Calculated properties

[r2SCAN] Hf2AuC in R3m: formation energy = -0.8 eV per atom
[SCAN] monoclinic ZrTaNbSi6 in P2: formation energy = -0.5 eV per atom
[LDA] rhombohedral BaPbTe2 in R-3m (remark: doubtful: it includes the strain energy of another functional's geometry): formation energy = -1.0 eV per atom
[r2SCAN] orthorhombic In2GaBSb4 in Pmm2: formation energy = 0.0 eV per atom
[HSE06] tetragonal Pt2PdZn4 in I4/mmm: formation energy = -0.6 eV per atom
[TM] cubic VRuIrGa in F-43m: formation energy = -0.5 eV per atom
[LDA] trigonal Mo2C in P-3m1 (remark: doubtful: it includes the strain energy of another functional's geometry): formation energy = -0.1 eV per atom [observed: Mo2C (phase not stated): formation enthalpy = -11 kcal/mol (298 K, combustion calorimetry)]
[optB86b-vdW] NaCl-type SnSb: formation energy = 0.0 eV per atom
[PBEsol] tetragonal Fr2GeCl4 in I4/mmm: formation energy = -1.5 eV per atom
[vdW-DF3-opt1] rhombohedral Re4S4TeSe3 in R3m: formation energy = -0.5 eV per atom
[HSE06] monoclinic La6P4SeS in C2/m: formation energy = -2.0 eV per atom
[HSE06] monoclinic Ru2RhNi in P2/m (remark: doubtful: it includes the strain energy of another functional's geometry): formation energy = 0.2 eV per atom
[PET-OMat-S (machine-learned potential)] rhombohedral BaRhInSn in R3m: formation energy = -0.5 eV per atom
[PBEsol] monoclinic Ga3AlPBiAs2 in Pm: formation energy = -0.2 eV per atom
[LDA] orthorhombic Cu3MoN4 in Pmn2_1 (remark: doubtful: it includes the strain energy of another functional's geometry): formation energy = 0.1 eV per atom
[r2SCAN] NbPtGa in F-43m: formation energy = -0.7 eV per atom
[MS1] Al5As4Sb in I-4m2: formation energy = -0.5 eV per atom
[rVV10] Pt2InF8 in C2/m: formation energy = -1.7 eV per atom
[PBEsol] hexagonal Nb4InGaC2 in P-6m2: formation energy = -0.6 eV per atom
[PBEsol] IrPdIn in C2/m: formation energy = -0.1 eV per atom
[MACE-MPA-0 (machine-learned potential)] monoclinic Ag2ZnSiS2Te2 in C2: formation energy = -0.3 eV per atom
[MS1] rhombohedral Hf2CSb in R-3m: formation energy = -0.7 eV per atom
[LDA] tetragonal Lu2TaNbO8 in I-4 (remark: doubtful: it includes the strain energy of another functional's geometry): formation energy = -3.5 eV per atom
[PET-OMat-S (machine-learned potential)] orthorhombic ZrV5Ga2N2 in Amm2: formation energy = -0.7 eV per atom